{"compound": "Ga2SiF6", "space_group": "Pnnm", "method": "r2SCAN", "average on-site force constant of Ga [N/m]": 46, "average on-site force constant of Si [N/m]": 596, "average on-site force constant of F [N/m]": 163}